Computed values

r2SCAN+rVV10 gives In4AlP5 (R3m) (-1% uniaxial strain along [0001]) a mean electron effective mass of 0.11 m_e.
r2SCAN+D3(BJ)-ATM+SOC gives tetragonal OPtS (#129) a theoretical band gap of 0.00 eV.
PET-OMat-S (machine-learned potential) predicts that tetragonal K3Nb2O9Ta (#99) (+1.5% shear strain between [110] and [001]) (remark: doubtful: the cells may differ in a second way, such as a distortion that only some of them made, so their differences needn't come from the stated change) has an energy relative to the unstrained cell of -0.129 meV/atom.
DFT-LDA predicts that InGaTe2 (P-6m2) (remark: without LO-TO splitting) has a highest zone-center phonon frequency of 280 cm-1.
Stillinger-Weber (force field) gives a two-dimensional (2D) nanosheet of MoSe4W (+2% biaxial strain in its plane) an energy relative to the unstrained cell of 10.82 meV/atom and a mean in-plane stress, positive in tension of 2.661 N/m.
CHGNet 0.3.0 (machine-learned potential) predicts that InGa2As3 (I-4m2) (-0.8% biaxial strain in the (001) plane) (remark: without LO-TO splitting) has a highest zone-center phonon frequency of 179 cm-1.
PW91 predicts that orthorhombic CaCd2O4Zn (#38) (remark: doubtful: it includes the strain energy of another functional's geometry) has a formation energy of -1.55 eV/atom.
revPBE predicts that NaCl-type tungsten mononitride has a theoretical band gap of 0.00 eV.
SevenNet-0+D3(BJ) (machine-learned potential) predicts that orthorhombic BrCsI2Sn (#74) (Imma order) has a volume of 44.2 Å³/atom.
DFT-LDA gives CdZnS2 (P63mc) (-2% biaxial strain in the (10-10) plane) a mean electron effective mass of 0.15 m_e.
r2SCAN meta-GGA gives wurtzite AlN (P63mc) a shear modulus (Hill average) of 132.9 GPa, a Young's modulus (Hill average) of 329.3 GPa, an elastic constant C11 of 408.5 GPa, an elastic constant C12 of 138.3 GPa and an elastic constant C13 of 105.0 GPa. Experimentally, AlN (P63mc) has a shear modulus of 131 GPa, a Young's modulus of 345 GPa (bulk value), a C11 of 411 GPa (wurtzite, single crystal, Brillouin scattering), a C12 of 149 GPa (wurtzite, 298 K) and a C13 of 100 GPa (wurtzite, 300 K).
DFT (PBEsol) predicts that monoclinic Ge3Pd4Si (#6) (on the lattice of Ni4SiGe3) has a density of states within about 0.2 eV of the Fermi level of 0.220 states/eV per atom.